First-principles data

transition-state theory on rev-vdW-DF2//r²SCAN+rVV10 (no better than guessing on published processes) gives the initial uptake of tetrakis(dimethylamido)molybdenum after the inhibitor acetylacetone (enol) (100 Pa; a layer with a one-molecule gap in each cell wherever it stays) on clean Mo(110) compared with amorphous SiO₂ with an OH density of 4.1 nm⁻² (precursor partial pressure 10 Pa) (remark: this method missed its lab check on sticking probabilities; first steps on ideal surfaces, not a film's selectivity; one patch of a glass that a learned potential made; the slab has a lower form; this approach missed its lab check on selectivity; uptake on Mo(110) may be too high; uptake on SiO2 may be too high) a log10 of the uptake rate on Mo(110) over that on SiO2 (150 °C) of -10.8, a log10 of the uptake rate on Mo(110) over that on SiO2 (250 °C) of -10.5 and a log10 of the uptake rate on Mo(110) over that on SiO2 (350 °C) of -10.3.